NiW2O6 in No. 136 by r²SCAN+U => theoretical density 8.96 g/cm^3, formation energy with respect to competing phases 57 meV atom⁻¹
D03 NdMg3 by DFT-r2SCAN => theoretical density 3.55 g/cm^3, formation energy with respect to competing phases -35 meV atom⁻¹, electronic density of states at the Fermi level N(E_F) 0.45 per eV per atom
CsCr6Te8 in No. 147 by DFT-PBEsol => theoretical density 6.80 g/cm^3, formation energy with respect to competing phases 114 meV atom⁻¹, electronic density of states at the Fermi level N(E_F) 0.33 per eV per atom
HfNb4Si2Sb in No. 12 by DFT-r2SCAN => theoretical density 8.63 g/cm^3, formation energy with respect to competing phases 2 meV atom⁻¹, energy of cohesion 6.16 eV/atom, electronic density of states at the Fermi level N(E_F) 0.47 per eV per atom
Mg4RuO5 in C2/m by DFT-r2SCAN => theoretical density 4.87 g/cm^3, formation energy with respect to competing phases 157 meV atom⁻¹, energy of cohesion 5.13 eV/atom
TaW3 in No. 71 by DFT-r2SCAN => theoretical density 18.62 g/cm^3, formation energy with respect to competing phases 5 meV atom⁻¹, energy of cohesion 8.06 eV/atom, electronic density of states at the Fermi level N(E_F) 0.34 per eV per atom
MnAuBi3 in No. 11 by DFT-r2SCAN => theoretical density 10.69 g/cm^3, formation energy with respect to competing phases 228 meV atom⁻¹, energy of cohesion 2.61 eV/atom, electronic density of states at the Fermi level N(E_F) 0.49 per eV per atom
TlCa23Zr3TaO32 in No. 42 by r²SCAN0 => theoretical density 3.99 g/cm^3, formation energy with respect to competing phases 36 meV atom⁻¹
Zr3FeSb3 in No. 36 by DFT-r2SCAN => theoretical density 7.64 g/cm^3, formation energy with respect to competing phases 101 meV atom⁻¹, energy of cohesion 4.79 eV/atom, electronic density of states at the Fermi level N(E_F) 0.39 per eV per atom
CsSc3ZrS6 in No. 11 by DFT-r2SCAN => theoretical density 3.35 g/cm^3, formation energy with respect to competing phases 53 meV atom⁻¹, energy of cohesion 5.34 eV/atom, electronic density of states at the Fermi level N(E_F) 0.26 per eV per atom
Ti5Si3B in No. 193 by DFT-r2SCAN => theoretical density 4.43 g/cm^3, formation energy with respect to competing phases 33 meV atom⁻¹, energy of cohesion 5.67 eV/atom, electronic density of states at the Fermi level N(E_F) 0.70 per eV per atom
Hf15MoC16 in No. 194 by DFT-r2SCAN => theoretical density 12.49 g/cm^3, formation energy with respect to competing phases 6 meV atom⁻¹, energy of cohesion 7.99 eV/atom, electronic density of states at the Fermi level N(E_F) 0.10 per eV per atom
Pd2Cu in No. 139 by DFT-r2SCAN => theoretical density 11.07 g/cm^3, formation energy with respect to competing phases 0 meV atom⁻¹, energy of cohesion 4.11 eV/atom, electronic density of states at the Fermi level N(E_F) 0.96 per eV per atom
BaSr2La3Te6 in No. 115 by DFT-PBEsol => theoretical density 5.95 g/cm^3, formation energy with respect to competing phases 44 meV atom⁻¹, electronic density of states at the Fermi level N(E_F) 0.44 per eV per atom
Gd17Bi7O36 in No. 156 by DFT-r2SCAN => theoretical density 8.95 g/cm^3, formation energy with respect to competing phases 72 meV atom⁻¹, energy of cohesion 6.07 eV/atom
K2CoSi3O9 in No. 176 by r²SCAN+U => theoretical density 3.26 g/cm^3, formation energy with respect to competing phases 63 meV atom⁻¹
CsLi3Ba4As3 in No. 187 by r²SCAN+rVV10 => theoretical density 3.86 g/cm^3, formation energy with respect to competing phases 24 meV atom⁻¹, energy of cohesion 3.11 eV/atom, electronic density of states at the Fermi level N(E_F) 0.15 per eV per atom
Rb2Co3Ga13 in No. 38 by r²SCAN+rVV10 => theoretical density 5.99 g/cm^3, formation energy with respect to competing phases 75 meV atom⁻¹, energy of cohesion 3.26 eV/atom, electronic density of states at the Fermi level N(E_F) 0.30 per eV per atom
ScCu2Ga in No. 123 by DFT-r2SCAN => theoretical density 6.65 g/cm^3, formation energy with respect to competing phases 232 meV atom⁻¹, energy of cohesion 3.85 eV/atom, electronic density of states at the Fermi level N(E_F) 0.35 per eV per atom
KNa2Li6Sb3 in No. 71 by DFT-r2SCAN => theoretical density 3.24 g/cm^3, formation energy with respect to competing phases 31 meV atom⁻¹, energy of cohesion 2.34 eV/atom
Ga2P2HCl in P21/m by r²SCAN+rVV10 => theoretical density 3.29 g/cm^3, formation energy with respect to competing phases 43 meV atom⁻¹, energy of cohesion 3.39 eV/atom
NbVO2F6 in No. 8 by r²SCAN+rVV10 => theoretical density 3.91 g/cm^3, formation energy with respect to competing phases 57 meV atom⁻¹, energy of cohesion 5.28 eV/atom
ScTi3N4 in Cmmm by DFT-r2SCAN => theoretical density 5.15 g/cm^3, formation energy with respect to competing phases 11 meV atom⁻¹, energy of cohesion 6.64 eV/atom, electronic density of states at the Fermi level N(E_F) 0.38 per eV per atom
Sr4W3S7 in No. 225 by DFT-r2SCAN => theoretical density 5.56 g/cm^3, formation energy with respect to competing phases 212 meV atom⁻¹, energy of cohesion 5.18 eV/atom